Calculated properties

At the DFT-r2SCAN level, the recoil ejection of Cu from the surface of H/Cu(111) at a coverage of 1.5 atoms/nm² (Cu given momentum along the outward surface normal, 9 Cu-Cu and 1 Cu-H bonds to the rest of the surface, Δz = 0.96 Å below the highest atom, 0.66 nm² cell, 0 K) shows a mean length of the Cu-Cu bonds anchoring it to the surface, before the kick of 2.53 angstrom, a pre-kick Cu-H surface-attachment bond length of 1.74 angstrom, a net atomic charge from Bader analysis of the Cu atom about to be kicked of 0.07 e, a mean Bader charge on the bonded Cu neighbors before the kick of 0.01 e and a mean Bader charge on the bonded H neighbors before the kick of -0.27 e.